Calculated properties

FeSnSbO6 in P42nm by r²SCAN+U => root-mean-square displacement of oxygen along the c axis at 298 K 0.062 Å, u_rms of O perpendicular to c at 298 K 0.077 Å